Computed values

compound & symmetry & case & functional & remark & result \\
\hline
vanadium nitride (VN) & No. 225 & tensile axis ∥ [110], all other σ$_{ij}$ = 0 & r2SCAN & in r2SCAN the structure is unstable, or nearly so, even before it's strained & d$_{min}$(V–N) at peak stress (neighbor pairs of the unstrained lattice) 1.9 angstrom; longest V-N distance at maximum stress among pairs that are neighbours in the undeformed lattice 2.44 angstrom \\
amorphous phase of In-Ga-Zn-O with 1:1:4 cation stoichiometry & - & Zn atom (bonded to 4 O; 3.76 Å from the defect) at an O vacancy (charge 0; the missing O was bonded to 4 Zn; nearest metals Zn at 1.6 Å, Zn at 1.9 Å, Zn at 1.9 Å, Zn at 3.0 Å and In at 3.6 Å) & LAK on r2SCAN geometries & such values missed their lab check; a learned potential made the glass & nuclear quadrupole coupling constant C_Q of ⁶⁷Zn 38.5 MHz \\
monoclinic gallium oxide & - & Ta atom occupying a Ga lattice site, Ga site surrounded by 6 O atoms averaging 2.00 Å away, m$_{tot}$(q = +2) = 0 μB, m$_{tot}$(q = +1) = 1 μB & DD-r2SCAN & - & mass-weighted atomic displacement between the relaxed +2 and +1 charge states 1.83 amu^½ Å; max. atomic displacement, +2/+1 0.14 angstrom \\
silicon (Si) & No. 227 & ordered alloy formed by replacing 1 out of every 16 Si atoms with N, neutral Si$_{15}$N supercell, space group R3m, (111)[11$\bar{2}$] shear, all other stress components relaxed & RPBE & the cell distorts with no load, and only one orientation of that was followed & true shear stress at a shear strain of 1.4% 0.60 GPa; true shear stress at a shear strain of 3.5% 1.42 GPa; true shear stress at a shear strain of 7% 2.65 GPa; true shear stress at a shear strain of 8.8% 3.17 GPa; true shear stress at a shear strain of 10.5% 3.63 GPa; true shear stress at a shear strain of 12.2% 3.96 GPa \\
a regular Ge-Ge bond with added N near the interface of GeO2 on Ge(001) & - & 1.1 Å into the Ge from interface 1 & HSE06 & one site in one model; the defect moves or rebonds away from this site; a nearby site is lower; a lower state of another sort isn't counted; includes a wider rearrangement of the stack; this method missed its lab check & (+1/-1) charge transition level above the Ge VBM 0.40 eV \\
2H-aluminum nitride & - & C–Ca complex (C$_{\mathrm{N}}$–Ca$_{\mathrm{Al}}$), C1-symmetric defect with net charge +4 & r2SCAN & - & length of the defect's C-N bond 1.170 angstrom; net μ$_{spin}$ 0 μ_B \\
amorphous InGaZnO4 with 6.9 OH per nm² & - & surface O atom (bonded to Ga, and to Ti of the adsorbate; 0.5 Å below the adsorbate-free surface's top heavy atom) beside the adsorbed product of the step O-Ti(OiPr)3* + H2O → O-Ti(OH)(OiPr)2* + iPrOH (earlier: Ti(OiPr)4 binds at O-H and loses OiPr as iPrOH), coverage 0.86 per nm² & PBEsol ΔSCF on r2SCAN+rVV10 geometries & its lab check passed, but had no case like this; one small patch, and a learned potential made the glass; the surface is metastable, as it has a lower form; the product may have lower forms & BE(O 1s) relative to E$_{vac}$ of the surface prior to adsorption (single-line experimental calibration) 535.18 eV; O 1s core-level shift with respect to the substrate line 0.54 eV \\
(101) surface of α-cristobalite SiO$_2$ with 4.9 Q³ silanols per nm² & - & reaction O-SiH2(SiH3)* + H2O → O-SiH2(OH)* + SiH4 (co-reactant's ligand exchange; following O-H* + Si3H8 → O-SiH2(SiH3)* + SiH4; the grafted Si is bonded to one O of the surface), computational cell spanning 1.63 nm^2 & HSE06-D3(BJ)//r2SCAN+rVV10 & not checked against measurements & adsorption energy prior to reaction (negative values indicate binding) -0.72 eV; reaction energy after byproduct desorption, relative to the separated reactants -1.24 eV; energy of reaction ΔE$_r$ at the most favourable site studied (reactants and products both separated) -1.27 eV; reaction energy from isolated reactants to adsorbed products (before desorption) -1.55 eV; desorption energy of the gas-phase product 0.31 eV \\
a free-standing (112) film of 8 cation layers cut from tetragonal (P42/nmc) HfO2 & - & indexed on a 3.6 × 3.6 × 5.2 Å cell, with 3 × (O replaced by NH) on each face per 36 Å² cell & r2SCAN on r2SCAN+rVV10 geometries & not checked against measurements; the bare film is only metastable & E(products) − E(reactants) per O replaced by NH when the bare slab reacts with NH$_3$ and liberates H$_2$O 0.816 eV \\
Mg at the coincidence interface of Rh(111) with Si-terminated 3C-SiC(111) & - & one solute atom per 0.75 nm², matched at 4:3 surface cells, rotated by 30°, SiC strained by 0.7% and 0.7% & PBEsol & the same calculation in r2SCAN missed its lab check; an idealized interface, with no sites tried inside the SiC; the conductor would break within itself first; includes a transfer of charge that parted faces wouldn't have & Rice-Wang embrittlement energy per solute atom, signed negative for embrittlers and positive for cohesion enhancers, solute ending up on the SiC fracture surface -0.46 eV \\
yttrium- and molybdenum-codoped HfO$_2$, space group Pbcn (No. 60), cation-site fractions 6.25% Y and 3.12% Mo & - & zero external stress, random alloy modelled by one Hf$_{29}$Y$_2$MoO$_{64}$ SQS & r2SCAN+rVV10 & not checked against measurements & shortest axis of the pseudocubic unit cell 4.925 angstrom; intermediate edge length of the pseudocubic cell 5.210 angstrom; longest edge of the pseudocubic cell 5.718 angstrom \\
single adatom of In at a step of type A (square microfacet) on Co(0001) & - & - & transition-state theory on RPBE & the same calculation in r2SCAN+rVV10 missed its lab check on barriers & k$_{edge}$ per path for hopping along the step foot (T = 25 °C) 1.4e+10 s⁻¹; k$_{edge}$ per path for hopping along the step foot (T = 100 °C) 3.4e+10 s⁻¹ \\
gaseous MoCpCl(CO) & - & name: carbonylchloro(cyclopentadienyl)molybdenum & binary-encounter-Bethe (BEB) theory on G0W0 levels//ωB97X-D3(BJ) & not checked against measurements & maximum of the total ionization cross section σ$_{ion}$(E) for electron collisions 24.3 Å²; electron ionization (EI) cross-section peak energy 72 eV \\
gaseous Rh(vtms)(CO) & - & name: carbonyl(vinyltrimethylsilane)rhodium & ωB97M-V//ωB97X-D3(BJ) & not checked against measurements & adiabatic electron affinity 1.62 eV \\
monoclinic ZrO2 & P21/c & C on O's site next to Nb on Zr's site, charge 0, spin 1/2, on the O site with 4 Zr at a mean 2.21 Å, about C1 symmetry, nucleus: Zr with 6 O at 2.04 to 2.29 Å and 1 C at 2.38 Å, 2.38 Å from the atom with the most spin & DD-PBE0 on HSE06 geometries & this charge is never the stable one & N↑ − N↓ in the atom's Voronoi cell 0.072 electrons \\
bare Ru(0001) & - & C atom (bonded to 3 H and C, and to Ru of the surface) of intact adsorbed W(NtBu)2(NMe2)2, coverage 0.63 per nm² & r2SCAN ΔSCF on r2SCAN+rVV10 geometries & its lab check passed, but had no case like this; partly dissociated, with a bond stretched by over 18%; at best metastable, as a reacted form is lower & BE(C 1s) relative to the Fermi edge with single-line experimental calibration 284.35 eV \\
otherwise adsorbate-free InN(10$\bar{1}$0) surface & - & reaction CH3* + H* → CH4(g) (recombinative desorption) at two top atoms that face each other across a trough (In-CH3 and N-H), 1.61 nm² simulation cell & r2SCAN+rVV10 & not checked against measurements & energy change of reaction, final state = separated products 1.22 eV; pre-desorption reaction energy (to adsorbed products) 0.96 eV; desorption energy of the gaseous product 0.27 eV \\
amorphous phase of In-Ga-Zn-O with 1:3:6 cation stoichiometry & - & Zn atom (bonded to 4 O; 3.73 Å from the defect) (the higher in shift of 2 such) at an O vacancy (charge 0; the missing O was bonded to 1 In, 1 Ga and 2 Zn; nearest metals Zn at 1.6 Å, Zn at 1.7 Å, In at 2.2 Å, Ga at 2.4 Å and Zn at 2.8 Å) & r2SCAN & not checked against measurements; a learned potential made the glass; with the core hole its sign may differ & Zn 1s binding energy shift without final-state effects, relative to the Zn average in the defect-free film 0.23 eV; initial-state Zn 1s core-level binding energy shift relative to the same atom in the defect-free structure -0.02 eV \\
ZB indium phosphide & - & Mg–S complex (Mg$_{\mathrm{In}}$–S$_{\mathrm{P}}$), most stable configuration of each charge state & HSE06 & - & lowest eigenvalue of the elastic dipole tensor in charge state 0 (positive for lattice expansion) -1.3 eV; intermediate principal elastic dipole component, charge 0 (sign convention: positive = expansive) -1.0 eV; largest eigenvalue of the defect force-dipole tensor at charge 0 (positive when the defect expands the lattice) -1.0 eV \\
Ge dangling bond with mixed back-bonding (two Si, one Ge) near SiO$_2$-covered relaxed Si$_{0.75}$Ge$_{0.25}$(001) & - & 1.4 Å into the Si0.75Ge0.25 from interface 1, total charge 0, reaction: Ge• + H2O → Ge-OH + H & HSE06 & one path at one site in one model; the bonds that change differ from those named; the released atom ends up bonded, not free; the products have a lower arrangement; not checked against measurements & E$_{FS}$ relative to neutral DB + H$_2$O(g) 1.11 eV \\
breakup of surface-bound Ir(CH$_2$CHCH$_2$)(CO)$_3$ into adsorbed Ir(CH$_2$CHCH$_2$)(CO)$_2$ and CO fragments on the (111) face of iridium already carrying 5.6 NH per square nanometer & - & periodic surface cell of 1.61 square nanometres & rev-vdW-DF2 & the layer has a lower arrangement that the search missed; the layer rearranges into a higher form than its reference, and a lower one may exist; the search may have missed a lower arrangement of the layer & Ir-O bond length in the transition state (breaking bond) 2.62 angstrom; rigid-slab imaginary frequency at the first-order saddle point, given as a positive number 68 cm^-1; net Bader charge of the adsorbate at the transition state -0.74 e; zero-point energy correction to the forward activation energy -0.03 eV \\
fluorinated rutile SnO2(110), with 9.3 F per nm² & - & ligand transfer F* + HBr → Br* + HF, which hands Br to a top Sn atom (originally bonded to 5 O and 1 F), 1.29 nm² cell & r2SCAN+rVV10 & this method missed its lab check on barriers; sensitive to the slab's thickness & intrinsic activation energy (relative to the adsorbed reactant) 0.84 eV; energy of the TS referenced to the separated reactants 0.50 eV; E$_a$,rev (from the adsorbed products) 1.26 eV \\
wurtzite ZnO with 8.33% Be on the cation sublattice & - & (0001) layer biaxially strained by +3%, one quasi-random Zn$_{44}$Be$_4$O$_{48}$ structure, one polar domain & r2SCAN & not checked against measurements & stress-form piezoelectric constant (e33) 1.73 C/m²; stress-form piezoelectric constant (e31) -0.37 C/m²; stress-form piezoelectric constant (e15) -0.35 C/m²; e31,f piezoelectric coefficient of a substrate-clamped film -1.39 C/m² \\
hafnon (hafnium silicate) & - & Al–H complex (Al$_{\mathrm{Si}}$–H$_{\mathrm{i}}$), charge -1, spin 1/2, about C1 symmetry, nucleus: O with 1 Si at 1.64 Å and 2 Hf at 2.15 to 2.19 Å, 2.1 Å from the atom with the most spin & HSE06 & this charge is never the stable one & site-projected net spin of p character (PAW sphere) 0.041 electrons \\
MoI$_4$ + CH$_3$CH(CH$_3$)OH → Mo(CH$_3$CH(CH$_3$)O)I3 + HI (protonolysis, gas phase) & - & - & ωB97X-D3(BJ) & - & change in entropy from reactants to products at 298 K and 1 bar -9.2 J/(mol K); ZPE correction to ΔH$_{rxn}$ -12.9 kJ mol⁻¹ \\
(CH3)3SiN(CH3)2 adsorbed on clean ZrN(100) & - & intact molecule, surface coverage 0.73 nm^-2 & vdW-DF2 & - & length of the shortest adsorbate-to-surface N-Zr bond 2.82 angstrom \\
wurtzite Ga$_{0.67}$Sc$_{0.33}$N(0001) film sandwiched between N-terminated VN(111) electrodes under short-circuit conditions & - & t$_{FE}$ = 8 cation layers, ordered alloy (minority-cation zigzag chains), B1-VN strained to match the FE, single domain, abrupt electrode/FE interfaces & RPBE on r2SCAN+rVV10 geometries & the same calculation in r2SCAN+rVV10 missed its lab check; an electrode reconstructed; includes any change in the interface's bonding & change in electron barrier height on polarisation reversal (pointing away from the electrode minus towards it) 0.35 eV \\
InGaZnO$_4$ (space group R3m) doped with 1.4×10²¹ cm⁻³ Mn on 11.1% of the Zn sites & - & crystal with separate Ga and Zn layers, neutral dopants in a periodic supercell, undoped r2SCAN lattice parameters, without SOC & TASK on r2SCAN geometries & not checked against measurements; the valence band edge is ill-defined & calculated energy centroid of the third-lowest spin-majority defect band in the gap relative to the valence-band edge 1.53 eV; calculated bottom of the third-lowest majority-spin impurity band in the gap (above the valence band edge) 1.50 eV; calculated top of the third-lowest majority-spin impurity band in the gap (above the valence band edge) 1.55 eV; f$_{occ}$ of the third-lowest majority-spin impurity band in the gap 100 %; share on Mn of the third-lowest majority-spin impurity band in the gap 69 %; share on Mn's neighbors of the third-lowest majority-spin impurity band in the gap 19 % \\
O vacancy near the interface of amorphous HfO$_2$ on single-layer WSe$_2$ & - & 6.3 Å from interface 1 in a-HfO$_2$, coordinated by 3 Hf & HISS & one site in one model; one charge is only metastable; the same calculation in HSE06 missed its lab check & ε(+1/0) − E$_{VBM}$ (monolayer WSe$_2$) 2.21 eV \\
reaction AlH(CH3)2* → AlH(CH3)* + CH3* on Al-terminated RuAl(100) precovered with 1.9 tmm per nm² & - & 1.07 nm² cell, tmm: trimethylenemethane & harmonic transition-state theory on rev-vdW-DF2 & this method missed its lab check on clean surfaces' barriers & log10 k$_f$(200 °C) in s⁻¹ 1.4; log10 k$_f$(300 °C) in s⁻¹ 3.4; log10 k$_f$(400 °C) in s⁻¹ 4.8; log10 of the reverse rate constant in s⁻¹ at 300 °C, per site at unit coverages 6.5; log10 of the reactive sticking probability at 300 °C, assuming no blocking by the layer 0.0 \\
ferroelectric o-phase (Pca21) ZrO$_2$ (001) layer between two grounded W (110) contacts & - & 8 cation planes thick, bcc W strained to fit the film, abrupt single-domain model, polarization counted from cubic fluorite, with 1/2 N added for each outermost cation at its top interface, polarized away from the top interface & TASK on r2SCAN+rVV10 geometries & not checked against measurements & E$_⊥$ in the film (normal to the film plane, negative if opposing P) 2.3 MV/cm \\
NiCl$_2$* + Zn* -> NiCl* + ZnCl* on Ni (111) & - & - & r2SCAN+rVV10//rev-vdW-DF2 & this method puts whole depositions too far uphill & reaction energy with each species adsorbed separately 0.32 eV \\